First-principles data

Task: estimate the r2SCAN ΔSCF on r2SCAN+rVV10 geometries result for a surface Ti atom (bonded to 8 Si, and to F of the adsorbate; 0.1 Å above the adsorbate-free surface's top heavy atom; one of 3 alike) beside reacted SF6 (split into F3S (on Si) and 3 × F (on Ti)) on clean C54-TiSi2(001) (adsorbed at a surface density of 0.64 × 10¹⁴ per cm²) (remark: its lab check passed, but had no case like this; the thin slab distorts; the surface is metastable, as it has a lower form; its calibration, in a metal, may not carry over; other products may be lower).
Answer: binding energy of the Ti 2p3/2 photoemission line (zero at the Fermi level, calibrated using one measured line) 454.47 eV

Task: estimate the PBEsol ΔSCF on r2SCAN+rVV10 geometries result for a surface Ti atom (bonded to 3 O, and to 2 O of the adsorbate; 0.8 Å above the adsorbate-free surface's top heavy atom) beside intact adsorbed O2 on TiN(111) with a mixed O/OH termination (O:OH = 2:1) filling all sites of the next N layer (adsorbed at a surface density of 1.08 × 10¹⁴ per cm²) (remark: its lab check passed, but had no case like this; an idealized termination; its calibration, in a metal, may not carry over; at best metastable, as a reacted form is lower; a bond of the surface opens).
Answer: binding energy of the Ti 2p3/2 photoemission line (zero at the Fermi level, calibrated using one measured line) 455.86 eV